Computed values

## 4H-SiC, F incorporated on the C sublattice paired with the C vacancy, kk configuration on C sites, total magnetic moment 0 μ_B for q = +1 and 1 μ_B for q = 0, metastable configuration for q = +1
DD-r2SCAN results
remark: such values missed their lab check
ΔE$_{rel}$ at q = +1, initial geometry q = 0: 0.69 eV
ΔE$_{rel}$ at q = 0, initial geometry q = +1: 0.64 eV

## outward diffusion of O at the Rh(111) surface, the most weakly bound atom of an adsorbed layer of 14.2 O atoms/nm² (8 per cell), with the others left on the surface, from its most stable site up to 2.15 Å deep to that on the surface
BEEF-vdW on rescaled rev-vdW-DF2 geometries results
remark: not checked against measurements; the saddle leads to a state with a displaced host atom
E$_{a}$ (overall, without ZPE): 1.04 eV